Simulation summary

compound	space group	method	Ti–N nearest-neighbor distance [angstrom]	Ti–Zn nearest-neighbor distance [angstrom]	Ti–Au nearest-neighbor distance [angstrom]
Ti4AuZnN2	#187	DFT (r2SCAN)	2.07	2.80	2.85